{"formula": "AlSb", "case": "Cr on the Al site", "xc": "DD-RSH-CAM", "remark": "this charge state isn't settled", "Cr–Sb nearest-neighbour bond length for charge -2 [angstrom]": 2.68, "magnitude of the Cr displacement from its lattice site for defect charge -2 [angstrom]": 0.06}